DFT results

Hf6FeTe2 (space group P-62m) by r2SCAN + SOC → magnetic anisotropy constant 0.23 MJ/m³, magnetic anisotropy energy 0.26 meV per magnetic atom
CoIr (space group Cm) by r2SCAN + SOC → magnetic anisotropy constant 8.83 MJ/m³, magnetic anisotropy energy 1.4 meV per magnetic atom, magnetic anisotropy field 20 T, magnetic hardness parameter 3.05, bound on the energy product 238 kJ/m³
LaPt2 (space group P6/mmm) by r2SCAN + SOC → magnetic anisotropy constant 1.24 MJ/m³, magnetic anisotropy energy 0.27 meV per magnetic atom, spin magnetisation 0.05 T
FeCu4Zn5 (space group P4/mmm) by r2SCAN + SOC → magnetic anisotropy constant 0.065 MJ/m³, magnetic anisotropy energy 0.051 meV per magnetic atom, magnetic anisotropy field 0.67 T, magnetic hardness parameter 1.16, bound on the energy product 12 kJ/m³
Fe3Ni (space group P4/mmm) by r2SCAN + SOC → magnetic anisotropy constant -0.22 MJ/m³, magnetic anisotropy energy -0.016 meV per magnetic atom
HfZrMnCo (space group P4mm) by r2SCAN + SOC → magnetic anisotropy constant 2.65 MJ/m³, magnetic anisotropy energy 0.57 meV per magnetic atom
Fe2NiAuN (space group P4/mmm) by r2SCAN + SOC → magnetic anisotropy constant 3.47 MJ/m³, magnetic anisotropy energy 0.63 meV per magnetic atom
Ca2MnPtO6 (space group C2/m) by r2SCAN + SOC → magnetic anisotropy constant 1.07 MJ/m³, magnetic anisotropy energy 0.74 meV per magnetic atom
MoNi3Pt2 (space group C2/m) by r2SCAN + SOC → magnetic anisotropy constant 0.57 MJ/m³, magnetic anisotropy energy 0.14 meV per magnetic atom
V5Cr4Mn (space group P4/mmm) by r2SCAN + SOC → magnetic anisotropy constant -0.052 MJ/m³, magnetic anisotropy energy -0.0041 meV per magnetic atom
Ni2FeAl (space group I4/mmm) by r2SCAN + SOC → magnetic anisotropy constant -0.28 MJ/m³, magnetic anisotropy energy -0.027 meV per magnetic atom
MnNiRh2 (space group P4/mmm) by r2SCAN + SOC → magnetic anisotropy constant 0.53 MJ/m³, magnetic anisotropy energy 0.17 meV per magnetic atom
HfCoBC (space group P4/nmm) by r2SCAN + SOC → magnetic anisotropy constant -0.075 MJ/m³, magnetic anisotropy energy -0.019 meV per magnetic atom
FeRhSe4 (space group P21/c) by r2SCAN + SOC → magnetic anisotropy constant 0.55 MJ/m³, magnetic anisotropy energy 0.38 meV per magnetic atom
Na2GaMoF8 (space group Cmmm) by r2SCAN + SOC → magnetic anisotropy constant 0.73 MJ/m³, magnetic anisotropy energy 0.72 meV per magnetic atom, magnetic anisotropy field 8.3 T, magnetic hardness parameter 4.33, bound on the energy product 10 kJ/m³
Ni4Sn (space group Imma) by r2SCAN + SOC → magnetic anisotropy constant 0.18 MJ/m³, magnetic anisotropy energy 0.017 meV per magnetic atom, magnetic anisotropy field 1.5 T, magnetic hardness parameter 1.59, bound on the energy product 18 kJ/m³
RhPd4Pt4 (space group I4/mmm) by r2SCAN + SOC → magnetic anisotropy constant -3.07 MJ/m³, magnetic anisotropy energy -2.6 meV per magnetic atom
TaMnRuPt (space group Pmmm) by r2SCAN + SOC → magnetic anisotropy constant 0.39 MJ/m³, magnetic anisotropy energy 0.14 meV per magnetic atom
CaCr2S4 (space group Imma) by r2SCAN + SOC → magnetic anisotropy constant 0.0065 MJ/m³, magnetic anisotropy energy 0.0028 meV per magnetic atom
ZrMn3 (space group R-3m) by r2SCAN + SOC → magnetic anisotropy constant 0.36 MJ/m³, magnetic anisotropy energy 0.048 meV per magnetic atom
CoPdPt (space group Cmcm) by r2SCAN + SOC → magnetic anisotropy constant 3.83 MJ/m³, magnetic anisotropy energy 1.0 meV per magnetic atom, magnetic anisotropy field 12 T, magnetic hardness parameter 2.77, bound on the energy product 125 kJ/m³
ScNbCoRu (space group P4mm) by r2SCAN + SOC → magnetic anisotropy constant -0.14 MJ/m³, magnetic anisotropy energy -0.054 meV per magnetic atom
HfVPt6 (space group P4/mmm) by r2SCAN + SOC → magnetic anisotropy constant 0.48 MJ/m³, magnetic anisotropy energy 0.37 meV per magnetic atom
TaNi5Rh2 (space group Pbam) by r2SCAN + SOC → magnetic anisotropy constant 0.30 MJ/m³, magnetic anisotropy energy 0.037 meV per magnetic atom, magnetic anisotropy field 1.9 T, magnetic hardness parameter 1.56, bound on the energy product 31 kJ/m³
Ti2FeGa2 (space group I41/amd) by r2SCAN + SOC → magnetic anisotropy constant -0.0087 MJ/m³, magnetic anisotropy energy -0.0041 meV per magnetic atom
Ti6CrBi2 (space group P-62m) by r2SCAN + SOC → magnetic anisotropy constant 0.036 MJ/m³, magnetic anisotropy energy 0.038 meV per magnetic atom
MnZrO3 (space group R-3) by r2SCAN + SOC → magnetic anisotropy constant 0.013 MJ/m³, magnetic anisotropy energy 0.0049 meV per magnetic atom
MnNi3Cu4 (space group C2/m) by r2SCAN + SOC → magnetic anisotropy constant 0.058 MJ/m³, magnetic anisotropy energy 0.033 meV per magnetic atom
Ni2PtIn (space group P4/mmm) by r2SCAN + SOC → magnetic anisotropy constant 0.87 MJ/m³, magnetic anisotropy energy 0.15 meV per magnetic atom, magnetic anisotropy field 11 T, magnetic hardness parameter 5.18, bound on the energy product 8 kJ/m³
YFeSn3 (space group Amm2) by r2SCAN + SOC → magnetic anisotropy constant 0.13 MJ/m³, magnetic anisotropy energy 0.096 meV per magnetic atom
BaEu(OH)2Cl2 (space group P3m1) by r2SCAN + SOC → magnetic anisotropy constant 0.39 MJ/m³, magnetic anisotropy energy 0.38 meV per magnetic atom
Co4NiIn5 (space group P4/mmm) by r2SCAN + SOC → magnetic anisotropy constant 0.19 MJ/m³, magnetic anisotropy energy 0.044 meV per magnetic atom